When the etch step *HfF + HF(g) → *HfF-F + H (on 1 O) (HF splitting its H-F bond; once the site has reacted with 1 HF) on adsorbate-free amorphous HfO2 (1.19 nm² cell) is calculated with r2SCAN+rVV10 (remark: one patch of a glass that a learned potential made), the length of the newly formed Hf-F bond in the product is 2.12 angstrom.